amorphous In-Ga-Zn oxide (In:Ga:Zn = 5:1:6), In atom (neighbours O at 2.07, 2.08 and 2.10 Å; H at 1.71 Å; nearest metal In at 3.15 Å; 1.71 Å from the defect) at an O vacancy holding one H (charge +1; as H on metal; the missing O was bonded to 4 In; nearest metals In at 1.9 Å, In at 2.3 Å, In at 2.3 Å, In at 2.4 Å and In at 3.8 Å); r2SCAN ΔSCF (remark: not checked against measurements; a learned potential made the glass; without the cell's charged background, about 0.2 eV higher per unit of positive charge); In 3d BE shift vs. mean In BE of the defect-free film: 0.33 eV
H-terminated Ge(100)-(2×1) (one H per dimer atom), ordered monolayer of the alkene C20H40 (Ge-H* + R-CH=CH2 → Ge-CH2CH2R*, R = octadecyl), packing density 3.13 molecules/nm², 1 per supercell; rev-vdW-DF2 (remark: this kind of calculation missed its lab check; such tilts were far too large); tail-group tilt (from surface normal): 58 °
hydrolytic cleavage of the Si-Si bond of SiH2(OH)-SiF3 in liquid water (cluster model for Si), pure water, 3 explicit water molecules added, via the associative pathway; DLPNO-CCSD(T)/CBS//B3LYP-D4 plus ωB97M-V/SMD solvation (remark: this method missed its lab check; in ωB97M-V/SMD it lies below a neighboring minimum, so is no barrier from that side; the vibrations don't confirm a saddle); ΔG of TS1 for Si-O bond formation at 25 °C with respect to the separate reactants: 24.5 kJ mol⁻¹
supported Ni_6 cluster on hydroxylated α-Al2O3(0001) at a bridging-OH density of 15.3 nm⁻², most stable flat-lying geometry; r2SCAN+rVV10 (remark: the flat form isn't level); shortest Ni-Ni bond length in the cluster: 2.24 Å; closest contact with a surface O atom: 1.99 Å; Bader net charge on the supported cluster (positive = electron-deficient): 0.06 e; total Hirshfeld spin moment of the cluster: 6.0 μB; adhesion energy relative to the free cluster frozen in its supported geometry (positive = bound): 3.84 eV
a-HfO2 with a surface OH coverage of 6.7 per nm², reaction O-[C3H9Si]* + HfCp2Me2 → O-Hf(C5H5)2Me* + [C3H9Si]Me (HfCp2Me2 = bis(cyclopentadienyl)dimethylhafnium) at a full inhibitor layer of (dimethylamino)trimethylsilane (bound by SiMe3(NMe2) + H* → SiC3H9* + C2H7N; 2.5 per nm²), less one molecule per cell,, slab cell with a surface area of 1.19 nm²; r2SCAN+rVV10 (remark: an unconfirmed saddle; one patch of a glass that a learned potential made); Bader charge of the reacting O atom at the transition state: -1.53 e; Bader charge of the reacting Si atom at the transition state: 2.94 e; Bader charge of the reacting Hf atom at the transition state: 2.24 e; Bader charge of the reacting C atom at the transition state: -0.54 e
Al2Ca [Fd-3m], interstitial N; RPBE (remark: not checked against measurements); formation energy relative to the most stable N site in the extreme Al-rich limit, where a native defect has zero formation energy: 0.00 eV; formation energy relative to the most stable N site in the extreme Ca-rich limit, where a native defect has zero formation energy: 0.00 eV; defect formation energy relative to the lowest-energy N site, with chemical potentials halfway between their extremes: 0.00 eV
amorphous MoO3 with 4.1 OH per nm² (a model of molybdenum's native oxide), reaction Hf(OiPr)4 → Hf(OiPr)3* + OiPr* (Hf(OiPr)4 = tetraisopropoxohafnium), 1.46 nm² cell, gas at 10 Pa; transition-state theory on rev-vdW-DF2//r2SCAN+rVV10 (remark: this method missed its lab check on sticking probabilities; crowded by its periodic images; from a constrained structure, not a true saddle; includes a rearrangement of the surface; one patch of a glass that a learned potential made; the product can fall back, so it assumes a further step that takes 1 s; with estimated vibrations); log10 of the net turnover frequency in s⁻¹ at 150 °C, neglecting competing reactions: 1.6; log10 of the net turnover frequency in s⁻¹ at 250 °C, neglecting competing reactions: -1.2; log10 of the net turnover frequency in s⁻¹ at 350 °C, neglecting competing reactions: -3.9; log10 of the net turnover frequency in s⁻¹ at 450 °C, neglecting competing reactions: -5.8
isolated neutral Ge–In atom pair, lowest electronic state found, head-on collision, vs. center-of-mass energy; scalar-relativistic Hartree-Fock (remark: not checked against measurements; the basis may hold a barely bound electron too tightly); closest-approach distance at 3000 eV: 0.4609 Å